Simulation summary

Q: What does HSE06 on r2SCAN geometries give for Si (Fd-3m) doped with 1.56 at.% substitutional Tl (7.7×10²⁰ cm⁻³) (regularly spaced neutral dopants, constrained to the pristine r2SCAN cell, no SO coupling) (remark: not checked against measurements)?
A: The Fermi-surface spectral weight of the unfolded band is 65 %, the fraction of the band's weight on thallium at the Fermi surface is 12 % and the host band weight on the substitution site before doping (at the Fermi surface) is 1.6 %.

Q: What does PBE0-D3(BJ) give for the gas-phase reaction BCl2(NEtMe) → BCl2 + NEtMe?
A: The B-N bond length to the leaving ligand in the reactant is 1.387 angstrom, the total WMBO to the leaving ligand is 1.32, the compliance-based force constant of the bond that breaks is 669 N/m, the Bader fragment charge of the leaving ligand before dissociation is -0.67 e and the electronic dissociation energy to unrelaxed fragments is 541 kJ/mol.

Q: What does CCSD(T)//ωB97X-D3(BJ) give for the gas-phase ion-pair dissociation e⁻ + H2O → OH⁻ + H⁺ + e⁻ (remark: not checked against measurements)?
A: The minimum energy thermochemically required for the reaction at 0 K is 16.86 eV.

Task: estimate the ωB97M-V//ωB97X-D3(BJ) result for gaseous RhO (name: rhodium monoxide) (remark: not checked against measurements).
Answer: vertical IE 8.67 eV and adiabatic IE 8.60 eV

Q: What does one-shot HSE06 on r2SCAN+rVV10 orbitals and geometries give for a t-ZrO2 (101) slab in vacuum (P42/nmc, 6 cation layers) (indexed on a 3.6 × 3.6 × 5.2 Å cell, bare, doped with 1 Ge for Zr per 45 Å² cell, dopants in the outermost cation layer) (remark: the same calculation in r2SCAN+rVV10 missed its lab check)?
A: The segregation energy from the film's middle (negative if favorable) is 0.011 eV per Ge.

Task: estimate the DD-PBE0 result for N on O's site in amorphous In-Zn oxide (In:Zn = 1:3) (at an O site originally bonded to Zn at 1.96 Å, Zn at 1.96 Å, Zn at 2.00 Å, Zn at 2.05 Å) (remark: a learned potential made the glass; not checked against measurements, and a related check on crystals missed; a single hole may be bound too weakly; one site in one model).
Answer: transition level ε(0/+) measured down from the CBM 1.41 eV, transition level ε(-/0) measured down from the CBM 1.13 eV, transition level ε(0/+) measured from the VBM 1.43 eV and transition level ε(-/0) measured from the VBM 1.71 eV

Task: estimate the rev-vdW-DF2 result for the reaction NH2N* → NHN* + H* on Cu(111).
Answer: length of the breaking N-H bond in the transition state 1.53 angstrom, rigid-slab imaginary frequency at the first-order saddle point, given as a positive number 1198 cm⁻¹, total net Bader charge of the adsorbed species in the TS geometry -0.63 e and zero-point energy correction to the forward activation energy -0.21 eV

Q: What does r2SCAN+rVV10 give for polar orthorhombic (Pca21) Hf0.5Zr0.5O2 ((011) film at +1% biaxial strain, one quasi-random Hf16Zr16O64 cell, single domain, axis 1 the long one and 3 along the polarization as counted from fluorite) (remark: not checked against measurements)?
A: The second-order elastic constant C44 is 92 GPa, the second-order elastic constant C55 is 87 GPa and the second-order elastic constant C66 is 128 GPa.

Q: What does harmonic transition-state theory on RPBE//rev-vdW-DF2 give for the reaction Cu(acac)2* → Cu(acac)* + acac* on Al-terminated θ-CuAl2(001) (acac: acetylacetonate) (remark: a bond is so stretched that an adsorbate may be little more than its pieces; the saddle has no imaginary mode on a rigid slab; the surface itself rearranges; it probably has a faster way to split)?
A: The lg(k_fwd/s⁻¹) at 200 °C is 11.0, the lg(k_fwd/s⁻¹) at 300 °C is 11.2 and the lg(k_fwd/s⁻¹) at 400 °C is 11.4.

Task: estimate the scalar-relativistic MP2 result for the Na–Zr pair (neutral atoms, isolated) (ΔE = E_pair − ΣE_atom, lowest electronic state identified) (remark: not checked against measurements).
Answer: pair potential V(r) at r = 0.3 Å 3396.3 eV, pair potential V(r) at r = 0.35 Å 2317.7 eV, pair potential V(r) at r = 0.4 Å 1650.5 eV, pair potential V(r) at r = 0.45 Å 1215.8 eV, pair potential V(r) at r = 0.5 Å 911.1 eV and pair potential V(r) at r = 0.6 Å 511.8 eV

Q: What does PBE0-D3(BJ)//ωB97X-D3(BJ) give for gaseous Mo(CH3O)(OH)F2?
A: The singlet–triplet gap (E_S − E_T) is 41.0 kJ/mol.

Q: What does r2SCAN+rVV10 give for atomic N on Cl/Ge(100)-(2×1) with a single Cl bonded to every dimer atom (coverage of 0.78 nm⁻²) (remark: distant slab atoms move, so it may depend on the cell's size; a bond of the surface opens)?
A: The total Bader charge summed over the adsorbate atoms, net of nuclear charge is -1.50 e, the shift in the local vacuum level above the surface upon adsorption is -0.05 eV and the adsorbate magnetic moment, Hirshfeld spin analysis, magnitude is 0.08 μB.